When PbSrSn2O6 [Fm-3m] is calculated with GGA-PBEsol, the formation energy per atom is -1.9 eV/atom.
We ran PET-MAD-S 1.6 (machine-learned potential) on ordered Ti0.5Zr0.5N [P-6m2, #187] and found that its formation energy per atom is -1.9 eV/atom.
When ordered Mg0.25Cd0.25Hg0.5Se [Pmm2, #25] is calculated with GGA-PBEsol, the formation energy per atom is -0.6 eV/atom.
We ran SevenNet-0 (machine-learned potential) on MgH4As2O8 [P-1, #2] and found that its formation energy per atom is -1.4 eV/atom.
In experiments on HfO2 (hafnia), the formation enthalpy is -1113 kJ/mol (298.15 K). When hafnium dioxide [Pbcn, #60] is calculated with GGA-PBEsol, the formation energy per atom is -3.6 eV/atom.
We ran r²SCAN on Cr2MoN3 [Immm, #71] (remark: doubtful: it includes the strain energy of another functional's geometry) and found that its formation energy per atom is -0.6 eV/atom.
When HfNbW2Mo4 [P4/mmm, #123] is calculated with rSCAN (remark: doubtful: it includes the strain energy of another functional's geometry), the formation energy per atom is -0.1 eV/atom.
We ran r²SCAN on ordered SnS1.25Se0.75 [Pm, #6] (remark: doubtful: it includes the strain energy of another functional's geometry) and found that its formation energy per atom is -0.5 eV/atom.